DFT results

trigonal MgZn3S3Te (No. 156), neutral missing tellurium atom (VTe) (next to 4 Zn), 48-atom cell, from the pure elements; DFT (PBEsol); formation energy 2.0 eV
tetragonal La2Ni4InGa3 (No. 115), neutral gallium antisite on the nickel site (GaNi) (site 2 of 3), 30-atom cell, from the pure elements; HSE06 hybrid DFT (remark: doubtful: it includes the strain energy of another functional's geometry); formation energy -0.1 eV
LaGe5 (Immm), neutral La vacancy, 24-atom cell, Ge-rich; MACE-MPA-0 (machine-learned potential); formation energy 2.0 eV
monoclinic TiAu9 (No. 12), neutral titanium antisite on the gold site (TiAu) (site 2 of 5), 30-atom cell, Au-rich; HSE06 hybrid DFT (remark: doubtful: it includes the strain energy of another functional's geometry); formation energy -0.1 eV
Ta5WMo6 (Immm), neutral N interstitial, 24-atom cell, from the pure elements; PET-OMat-S (machine-learned potential); formation energy -0.8 eV
tetragonal V3P (No. 82), neutral hydrogen interstitial (H_i), 32-atom cell, from the pure elements; r2SCAN meta-GGA; formation energy -0.2 eV
tetragonal ZrTi3O8 (No. 115), neutral missing titanium atom (VTi) (site 2 of 2), 48-atom cell, from the pure elements; DFT (PBEsol); formation energy 15.7 eV
monoclinic BSF (No. 11), neutral sulfur self-interstitial (S_i), 24-atom cell, from the pure elements; r2SCAN+D4 (remark: doubtful: it includes the strain energy of another functional's geometry); formation energy 1.7 eV
cubic YRhZn4 (No. 216), neutral missing rhodium atom (VRh), 24-atom cell, from the pure elements; DFT-LDA (remark: doubtful: it includes the strain energy of another functional's geometry); formation energy 2.9 eV
In5GaSe4S2 (P3m1), neutral Ga interstitial, 36-atom cell, from the pure elements; GAM (remark: doubtful: it includes the strain energy of another functional's geometry); formation energy 2.1 eV
tetragonal MnPd6Al (No. 123), neutral missing palladium atom (VPd) (next to 4 Mn and 8 Pd), 32-atom cell, from the pure elements; r2SCAN meta-GGA; formation energy 1.7 eV
ZrNbRh6 (P63/mmc), neutral Zr vacancy, 48-atom cell, from the pure elements; SevenNet-0 (machine-learned potential); formation energy 3.7 eV